Calculated properties

* Mo at the Σ3 (112)[1-10] symmetric tilt grain boundary in bcc W, substituting for W 1.4 Å from the boundary plane, one solute atom per 0.74 nm²: DFT (r2SCAN) (remark: this method missed its lab check) segregation energy relative to a substitutional site in bulk W (negative = favorable segregation) -0.05 eV